{"formula": "Au1 Pd8 Y3", "sg": "R3m, #160", "xc": "r2SCAN", "volume [Å3/atom]": 18.1}